Simulation summary

- lithium scandium bromide LiScBr4 in No. 65: PBE+D3(BJ) (remark: doubtful) mean electron effective mass 1.52 electron masses
- HfZrGe2O8 in No. 82: revTPSS mean electron effective mass 0.76 electron masses